Computed values

| Crystal | Space group | Case | Theory | Remark | Energy relative to the R3m order with 20% unlike pairs [meV/atom] |
|---|---|---|---|---|---|
| ordered PbS<sub>0.25</sub>Se<sub>0.5</sub>Te<sub>0.25</sub> | #160 | R3m-ordered, unlike-pair fraction 30% | GAM | doubtful: it includes the strain energy of another functional's geometry | -0.191 |